First-principles data

rutile stannic oxide, defect pair of Sn-site Ga and Sn-site Ta, in its lowest form at each charge
functional: DD-r2SCAN
remark: the supercell may bias an open shell's anisotropy; not checked against measurements
slope of defect formation energy vs. (001) biaxial tensile strain, charge state +1, Fermi level at VBM: 59 meV/%
formation energy change per unit tensile strain under [100] uniaxial stress, q = +1, EF at the valence band maximum: 12 meV/%

β-gallium(III) oxide, defect pair of Ga-site Fe and a Li interstitial defect, in its lowest form at each charge
functional: HSE06
remark: the supercell may bias an open shell's anisotropy; not checked against measurements
slope of defect formation energy vs. (001) biaxial tensile strain, charge state +1, Fermi level at VBM: -175 meV/%
formation energy change per unit tensile strain under [100] uniaxial stress, q = +1, EF at the valence band maximum: -101 meV/%

quartz (silicon dioxide) (space group P3221), defect pair of Si-site Hf and O-site N, in its lowest form at each charge
functional: DD-r2SCAN
remark: the supercell may bias an open shell's anisotropy; not checked against measurements
slope of defect formation energy vs. (001) biaxial tensile strain, charge state +1, Fermi level at VBM: -61 meV/%
dE_f/dε for uniaxial stress ∥ [100] (ε > 0 in tension, q = +1, EF = E_VBM, min. over orientations): -112 meV/%
max ∂E_form/∂ε for [100] uniaxial stress, tension positive, maximum taken over orientations, charge state q = +1, εF = VBM: 83 meV/%

HfZrO4 (space group Pc), La on Hf's site next to Ti on Hf's site, an ordered alloy, in its lowest form at each charge
functional: DD-r2SCAN
remark: the pair may not be bound; the supercell may bias an open shell's anisotropy; not checked against measurements
slope of defect formation energy vs. (001) biaxial tensile strain, charge state -3, Fermi level at VBM: -271 meV/%
formation energy change per unit tensile strain under [100] uniaxial stress, q = -3, EF at the valence band maximum: -16 meV/%

alpha-aluminum oxide, defect pair of Al-site Hf and an Al vacancy defect, in its lowest form at each charge
functional: HSE06
remark: the supercell may bias an open shell's anisotropy; not checked against measurements
slope of defect formation energy vs. (001) biaxial tensile strain, charge state -1, Fermi level at VBM: -301 meV/%
dE_f/dε for uniaxial stress ∥ [100] (ε > 0 in tension, q = -1, EF = E_VBM, min. over orientations): -139 meV/%
max ∂E_form/∂ε for [100] uniaxial stress, tension positive, maximum taken over orientations, charge state q = -1, εF = VBM: -44 meV/%

bixbyite scandia, defect pair of Sc-site Al and O-site N, in its lowest form at each charge
functional: DD-r2SCAN
remark: the supercell may bias an open shell's anisotropy; not checked against measurements
minimum dE_f/dε over defect orientations for biaxial tensile strain in the (001) plane, q = +2, EF at the VBM: -57 meV/%
largest (most positive) strain derivative of the formation energy among defect orientations, (001) biaxial tension, charge state +2, Fermi level at the valence band maximum: 132 meV/%
dE_f/dε for uniaxial stress ∥ [110] (ε > 0 in tension, q = +2, EF = E_VBM, min. over orientations): -69 meV/%
max ∂E_form/∂ε for [110] uniaxial stress, tension positive, maximum taken over orientations, charge state q = +2, εF = VBM: 90 meV/%

bixbyite indium(III) oxide (space group Ia-3), defect pair of In-site Zn and an In vacancy defect, in its lowest form at each charge
functional: r2SCAN
remark: the supercell may bias an open shell's anisotropy; not checked against measurements
minimum dE_f/dε over defect orientations for biaxial tensile strain in the (001) plane, q = -1, EF at the VBM: -6 meV/%
largest (most positive) strain derivative of the formation energy among defect orientations, (001) biaxial tension, charge state -1, Fermi level at the valence band maximum: 67 meV/%
dE_f/dε for uniaxial stress ∥ [110] (ε > 0 in tension, q = -1, EF = E_VBM, min. over orientations): -40 meV/%
max ∂E_form/∂ε for [110] uniaxial stress, tension positive, maximum taken over orientations, charge state q = -1, εF = VBM: 85 meV/%

monoclinic HfO2 (space group P21/c), Nb on Hf's site next to S on O's site, in its lowest form at each charge
functional: r2SCAN
remark: the supercell may bias an open shell's anisotropy; not checked against measurements
strain derivative of the formation energy in charge state 0 under tensile biaxial strain in the (001) plane: -244 meV/%
strain derivative of the defect formation energy under uniaxial tension along [100], charge state 0: -14 meV/%

B1 magnesia, defect pair of Mg-site Sc and Mg-site Ti, in its lowest form at each charge
functional: r2SCAN
remark: the pair may not be bound; the supercell may bias an open shell's anisotropy; not checked against measurements
minimum dE_f/dε over defect orientations for biaxial tensile strain in the (001) plane, q = +2, EF at the VBM: -137 meV/%
largest (most positive) strain derivative of the formation energy among defect orientations, (001) biaxial tension, charge state +2, Fermi level at the valence band maximum: -109 meV/%
dE_f/dε for uniaxial stress ∥ [110] (ε > 0 in tension, q = +2, EF = E_VBM, min. over orientations): -71 meV/%
max ∂E_form/∂ε for [110] uniaxial stress, tension positive, maximum taken over orientations, charge state q = +2, εF = VBM: -52 meV/%

cubic yttria (space group Ia-3), Y-site Co, in its lowest form at each charge
functional: DD-r2SCAN
remark: the supercell may bias an open shell's anisotropy; not checked against measurements
slope of defect formation energy vs. (001) biaxial tensile strain, charge state -1, Fermi level at VBM: 57 meV/%
dE_f/dε for uniaxial stress ∥ [110] (ε > 0 in tension, q = -1, EF = E_VBM, min. over orientations): 7 meV/%
max ∂E_form/∂ε for [110] uniaxial stress, tension positive, maximum taken over orientations, charge state q = -1, εF = VBM: 39 meV/%

baddeleyite (zirconium dioxide), defect pair of O-site Cl and Zr-site Sr, in its lowest form at each charge
functional: DD-r2SCAN
remark: the supercell may bias an open shell's anisotropy; unreliable, as a carrier is only weakly bound; not checked against measurements
slope of defect formation energy vs. (001) biaxial tensile strain, charge state -2, Fermi level at VBM: -535 meV/%
formation energy change per unit tensile strain under [100] uniaxial stress, q = -2, EF at the valence band maximum: -163 meV/%

fluorite calcium fluoride, defect pair of Ca-site La and a F self-interstitial, in its lowest form at each charge
functional: HSE06
remark: the supercell may bias an open shell's anisotropy; not checked against measurements
minimum dE_f/dε over defect orientations for biaxial tensile strain in the (001) plane, q = +1, EF at the VBM: -136 meV/%
largest (most positive) strain derivative of the formation energy among defect orientations, (001) biaxial tension, charge state +1, Fermi level at the valence band maximum: -126 meV/%
dE_f/dε for uniaxial stress ∥ [110] (ε > 0 in tension, q = +1, EF = E_VBM, min. over orientations): -50 meV/%
max ∂E_form/∂ε for [110] uniaxial stress, tension positive, maximum taken over orientations, charge state q = +1, εF = VBM: -19 meV/%

rutile germania, Ge-site Tc, in its lowest form at each charge
functional: HSE06
remark: the supercell may bias an open shell's anisotropy; not checked against measurements
slope of defect formation energy vs. (001) biaxial tensile strain, charge state +1, Fermi level at VBM: -55 meV/%
formation energy change per unit tensile strain under [100] uniaxial stress, q = +1, EF at the valence band maximum: -15 meV/%

zirconium orthosilicate (space group I41/amd), defect pair of Zr-site Y and Zr-site Y, in its lowest form at each charge
functional: HSE06
remark: the supercell may bias an open shell's anisotropy; not checked against measurements
slope of defect formation energy vs. (001) biaxial tensile strain, charge state -1, Fermi level at VBM: -326 meV/%
dE_f/dε for uniaxial stress ∥ [100] (ε > 0 in tension, q = -1, EF = E_VBM, min. over orientations): -173 meV/%
max ∂E_form/∂ε for [100] uniaxial stress, tension positive, maximum taken over orientations, charge state q = -1, εF = VBM: -139 meV/%

disilicon dinitride oxide (space group Cmc21), defect pair of N-site C and a N-on-O antisite, in its lowest form at each charge
functional: HSE06
remark: the supercell may bias an open shell's anisotropy; not checked against measurements
slope of defect formation energy vs. (001) biaxial tensile strain, charge state +1, Fermi level at VBM: 133 meV/%
formation energy change per unit tensile strain under [100] uniaxial stress, q = +1, EF at the valence band maximum: 132 meV/%

beta-silicon nitride (space group P63/m), defect pair of Si-site Mg and a Si-on-N antisite, in its lowest form at each charge
functional: HSE06
remark: the supercell may bias an open shell's anisotropy; not checked against measurements
strain derivative of the formation energy in charge state 0 under tensile biaxial strain in the (001) plane: -344 meV/%
dE_f/dε for uniaxial stress ∥ [100] (ε > 0 in tension, q = 0, min. over orientations): -170 meV/%
strain derivative of the defect formation energy for uniaxial stress along [100] (tensile strain positive), charge state 0, maximum over defect orientations: -61 meV/%